We ran HSE06 ΔSCF on r2SCAN+rVV10 geometries on a C atom (bonded to 3 C and N; C-C 1.53 Å, C-N 1.56 Å) of intact adsorbed SiH2(NHtBu)2 on pristine β-Si3N4(0001) (surface coverage 0.67 nm⁻²) (remark: its lab check passed, but had no case like this; the surface is metastable, as it has a lower form; partly dissociated, with a bond stretched by over 18%; at best metastable, as a reacted form is lower) and found that its C 1s core ionization energy (relative to the vacuum level of the surface with no adsorbate, calibrated using one experimental peak) is 292.19 eV.
When rock salt-type ZnO:Na,Y (4.17% Na, 4.17% Y, relative to all cations) (cell and ions relaxed to zero stress, single Zn44Na2Y2O48 SQS cell) is calculated with HSE06 on r2SCAN+rVV10 geometries (remark: this method missed its lab check), the calculated bandgap (counting any defect levels) is 2.90 eV.
We ran PBE0-D3(BJ)/SMD//B3LYP-D4 on aqueous-phase scission of the hafnium–oxygen bond in Hf(OH)2F-OHf(OH)3 (a molecular model for HfO2) by H3PO4 (3 additional explicit waters, etchant concentration 1 mol/L, via initial coordination of the entering group to the metal) (remark: this method missed its lab check; includes the metal's uptake of water; the metal may hold too few waters; forms with a further bridge, which can be much lower, were left out) and found that its Gibbs free energy of the product complex relative to the separated reactants at 25 °C is -108.9 kJ/mol.
We ran r²SCAN on interstitial molecular N2 in amorphous In-Ga-Zn-O with In:Ga:Zn of 3:1:1 (remark: a learned potential made the glass; not checked against measurements; a lower hop is often missed; one hop doesn't show how mobile it is) and found that its standard deviation of the lowest single-hop N2 migration barrier over void-adjacent sites in charge state 0 is 0.68 eV.
We ran LC-ωPBE-D3(BJ)/SMD//B3LYP-D4 on the H3PO4-induced splitting of the Si–N bond in a water-solvated silicon nitride cluster (Si(NH2)2(OH)-NHSiH3) (3 added explicit waters, c(etchant) = 1 mol/L, along the associative path) (remark: this method missed its lab check; probably overstates the barrier, as another protonated group would leave first; ωB97M-V's Si-N barriers are far below those from measured etch rates) and found that its maximum Gibbs energy rise from the reactants or any minimum to a later transition state at 25 °C is 49.5 kJ/mol and its log₁₀(k_TST/s⁻¹) per bond (25 °C, [etchant] = 1 M) is 4.1.
When solid Co(C6H12N3OS)3 (C6H12N3OS has SMILES CN(C)C(=O)N=C([S-])N(C)C) (crystal of discrete molecules packed in P21/c, 4 f.u. in the primitive cell) is calculated with rev-vdW-DF2, the volumetric mass density is 1.444 g/cc and the lattice repeat distance along the unique axis is 11.929 Å.
We ran HISS on a Si dangling bond (backed by three Si) with added H near the interface of HfO2/SiO2 on Si(001) (0.7 Å into the Si from interface 4, the lower (001) face of Si against SiO2) (remark: one site in one model; shallow levels aren't counted; a lower structure may be missing) and found that its q for all EF within the Si band gap is 0.00 e.
When ZnTe (F-43m) with Ga replacing 3.12% of the Zn atoms (5.6×10²⁰ cm⁻³) (without spin-orbit coupling, r2SCAN+rVV10 cell size and shape kept as before doping, periodically spaced neutral dopants) is calculated with r²SCAN (remark: not checked against measurements; its carriers are neither clearly free nor bound; the conduction band edge is ill-defined), the minority-spin energy shift of the lowest split CBM component (doped minus undoped) is -0.306 eV, the weight of the conduction band minimum (CBM) state in its lowest split level, minority spin is 37 %, the dopant-induced shift ΔE of the second-lowest sublevel of the minority-spin conduction-band edge is 0.085 eV and the spectral weight of the next-to-lowest minority-spin level formed by the splitting of the bottom of the conduction band is 60 %.
When the reaction MoOCl4* → MoCl4* + O* on Si-terminated tetragonal MoSi2(112) precovered with 6.5 Cl per nm² (1.24 nm² cell) is calculated with r2SCAN+rVV10//rev-vdW-DF2 (remark: the same calculation in rev-vdW-DF2 missed its lab check on clean surfaces' barriers; the surface itself rearranges; the layer rearranges into a higher form than its reference, and a lower one may exist; may include a further rebuilding of the surface; the barrier may be far too high, as the top wasn't joined to the reactant; any barrier to entering the layer is left out; no saddle, as the path falls straight to the products), the apparent activation energy along the proposed path, relative to the reactant in the gas phase is -1.19 eV.
When Ni substituting for Si in sinoite (disilicon dinitride oxide) (net charge 0, spin quantum number 2, approx. C1 local symmetry) is calculated with HSE06, the total spin-up minus spin-down population of the N atoms is 1.61 electrons, the total spin-up minus spin-down population of the Ni atoms is 2.04 electrons, the total spin-up minus spin-down population of the O atoms is 0.28 electrons and the total spin-up minus spin-down population of the Si atoms is 0.07 electrons.
When an O atom (bonded to 2 In and 2 Zn; 3.91 Å from the defect) at interstitial H (charge -1; as H on metal; nearest metals Zn at 1.6 Å, Zn at 1.7 Å, Zn at 3.2 Å, Zn at 3.2 Å and Zn at 3.2 Å) in In-Zn-O in the amorphous phase (In:Zn at. ratio 1:2) is calculated with r²SCAN (remark: such values missed their lab check; a learned potential made the glass; usually not the lowest form at this charge), the ¹⁷O QCC (C_Q) is 1.74 MHz and the quadrupole asymmetry parameter η is 0.77.
We ran r²SCAN on an O atom (bonded to 1 In, 2 Ga and 1 Zn; 3.40 Å from the defect) at an O vacancy holding one H (charge -1; as H on metal; the missing O was bonded to 1 In and 2 Zn; nearest metals Zn at 1.7 Å, Zn at 1.9 Å, In at 2.3 Å, Ga at 3.3 Å and Ga at 3.7 Å) in amorphous indium gallium zinc oxide with an atomic ratio of In:Ga:Zn = 1:2:1 (remark: such values missed their lab check; a learned potential made the glass; metals trap two of the electrons, and in HSE06 such forms are almost never as stable as charge +1) and found that its ¹⁷O QCC (C_Q) is -2.43 MHz and its quadrupole asymmetry parameter η is 0.18.